At the r²SCAN+D3(BJ) level, Ta2O5 (Pmmn, no. 59) (in the unit cell of V2O5) shows a lowest optical-branch frequency at the BZ center (negative for an imaginary mode) of 34.98 cm⁻¹.
According to GGA-PBEsol, BaCaZn2Sn2 (P-3m1, no. 164) has a lowest optical-branch frequency at the BZ center (negative for an imaginary mode) of 21.52 cm⁻¹, a basal-plane ρe-ph at 300 K of 43.59 μΩ cm, a phonon-induced electrical resistivity in the c direction at 300 K of 99.40 μΩ cm, an EPC constant λ of 0.430 and an electronic mean free path ℓ at 300 K of 8.399 nm.
At the r²SCAN level, Cs2Ag2ZrS3Se (P1, no. 1) shows a lowest optical-branch frequency at the BZ center (negative for an imaginary mode) of 27.81 cm⁻¹, an ε∞ (isotropic average) of 4.445 and a direction-averaged n(0) of 2.108.
According to GGA-PBEsol, AlSbO4 (P3121, no. 152) has a lowest optical-branch frequency at the BZ center (negative for an imaginary mode) of 28.94 cm⁻¹, an ε∞ (isotropic average) of 3.036, a direction-averaged n(0) of 1.742 and an optical anisotropy Δn (ne − no) of 0.022.
According to GGA-PBEsol, Ag2HgSnS2Se2 (Fmm2, no. 42) has a lowest optical-branch frequency at the BZ center (negative for an imaginary mode) of 19.70 cm⁻¹.
At the r²SCAN level, Cs3SO4F (P-43m, no. 215) shows a lowest optical-branch frequency at the BZ center (negative for an imaginary mode) of -35.93 cm⁻¹.
According to PET-OMat-S (machine-learned potential), Lu4SnC2As (P-6m2, no. 187) has a lowest optical-branch frequency at the BZ center (negative for an imaginary mode) of 40.09 cm⁻¹.
At the HSE03 level, MgMnCo2 (P4/mmm) (-0.75% biaxial strain in the (001) plane) (remark: doubtful: it relaxed to a cell whose proportions differ from the given one's by over 8%) shows a lowest optical-branch frequency at the BZ center (negative for an imaginary mode) of 138.0 cm⁻¹.